First-principles data

We ran DFT (r2SCAN) on ScAmSe₃ (No. 63) and found that its plasma frequency is 1.26 eV, its Fermi velocity vF (rms) is 1.69 ×10⁵ m/s, its interconnect figure of merit ρλ is 56.4 ×10⁻¹⁶ Ω m², its minimum plasma energy ħω_p is 1.09 eV, its maximum Drude plasma frequency is 1.41 eV and its ρλ along the most favorable axis is 41.6 ×10⁻¹⁶ Ω m². When Sc3TiAl4 (P4/mmm) is calculated with DFT (r2SCAN), the resistivity–mean free path product along the worst axis is 29.1 ×10⁻¹⁶ Ω m² and the transport spin polarisation is -9 %. We ran DFT (r2SCAN) on Sr2In3Sn2 (C2/m) and found that its Fermi-level DOS projected onto Sr 4d orbitals (per eV per Sr atom) is 0.45, its Fermi-level DOS projected onto In 5s orbitals (per eV per In atom) is 0.12, its Fermi-level DOS projected onto In 5p orbitals (per eV per In atom) is 0.30, its Fermi-level DOS projected onto Sn 5s orbitals (per eV per Sn atom) is 0.041 and its Fermi-level DOS projected onto Sn 5p orbitals (per eV per Sn atom) is 0.48. We ran DFT (r2SCAN) on Zr₂As₂SeS (No. 44) and found that its single-crystal elastic constant C44 is 56.7 GPa, its single-crystal elastic constant C55 is 80.8 GPa and its single-crystal elastic constant C66 is 55.9 GPa. When Sc₆PdAu₅ (No. 65) is calculated with DFT (r2SCAN), the Fermi-level DOS projected onto Sc 3d orbitals (per eV per Sc atom) is 0.72, the Fermi-level DOS projected onto Pd 4d orbitals (per eV per Pd atom) is 0.19 and the Fermi-level DOS projected onto Au 5d orbitals (per eV per Au atom) is 0.088. When KCuPuS₃ (No. 63) is calculated with DFT (r2SCAN), the potassium electric field gradient (Vzz) is -0.55 ×10²¹ V/m², the ηQ(K) is 0.16, the magnitude of the K quadrupole coupling constant is 0.797 MHz, the highest-frequency K NQR line is 0.400 MHz, the copper electric field gradient (Vzz) is -0.71 ×10²¹ V/m² and the ηQ(Cu) is 0.67. We ran DFT (r2SCAN) on LaPO (Cmcm) and found that its electronic DOS at the Fermi energy is 0.17 per eV per atom. We ran DFT (r2SCAN) on MoCoGe (No. 62) and found that its Bader partial charge averaged over Mo sites is 0.66 e, its Bader partial charge averaged over Co sites is -0.25 e and its Bader partial charge averaged over Ge sites is -0.41 e. When Fr2AgInBr6 (Fm-3m) is calculated with r2SCAN+rVV10, the ΔE(VB1–VB2) is 0.00 eV. We ran DFT (r2SCAN) on Ca₃Pd₇In₂ (No. 166) and found that its ε2 at 0.5 eV excluding the intraband (Drude) term is 82, its ε2 at 0.75 eV excluding the intraband (Drude) term is 55, its ε2 at 1 eV excluding the intraband (Drude) term is 39, its ε2 at 1.25 eV excluding the intraband (Drude) term is 27, its ε2 at 1.5 eV excluding the intraband (Drude) term is 19 and its ε2 at 2 eV excluding the intraband (Drude) term is 16. We ran DFT (r2SCAN) on Li₄TiIrO₆ (No. 5) and found that its electron effective mass mn* (density of states) is 5.5 m0, its 300 K effective density of conduction-band states NC is 3.3e+20 per cm³, its spacing of the two lowest conduction bands in the spin channel of the CBM is 1.84 eV, its energy separation to the opposite-spin conduction band minimum is 1.92 eV, its effective mass of a hole (m*h) is 3.7 m0 and its hole DOS mass mdh is 2.9 m0. When K₂Mo₃As₄O₂₀ (No. 15) is calculated with DFT (r2SCAN), the CBM effective mass is 5.90 m0. When Ca₅Cd₃ (No. 123) is calculated with DFT (r2SCAN), the ε2 at 0.5 eV excluding the intraband (Drude) term is 41, the ε2 at 0.75 eV excluding the intraband (Drude) term is 33, the ε2 at 1 eV excluding the intraband (Drude) term is 19, the ε2 at 1.25 eV excluding the intraband (Drude) term is 15, the ε2 at 1.5 eV excluding the intraband (Drude) term is 11 and the ε2 at 2 eV excluding the intraband (Drude) term is 3.0. When BaSrZn₅ (No. 62) is calculated with DFT (r2SCAN), the Fermi-level DOS projected onto Ba 5d orbitals (per eV per Ba atom) is 0.71, the Fermi-level DOS projected onto Sr 4d orbitals (per eV per Sr atom) is 0.71 and the Fermi-level DOS projected onto Zn 3d orbitals (per eV per Zn atom) is 0.006. When Y6AsTe2Se3 (C2/m) is calculated with r2SCAN+rVV10 (remark: metallic, and in good metals electrons carry most of the heat), the K/μ is 1.89, the vl is 4.65 km s⁻¹, the transverse sound velocity is 2.59 km s⁻¹, the mean sound velocity vm is 2.89 km s⁻¹, the Debye temperature (ΘD) is 292 K and the lower limit of lattice thermal conductivity is 0.63 W/mK. When Ti₄W₂Al₃C₃ (No. 15) is calculated with DFT (r2SCAN), the tungsten electric field gradient (Vzz) is 5.55 ×10²¹ V/m² and the ηQ(W) is 0.42.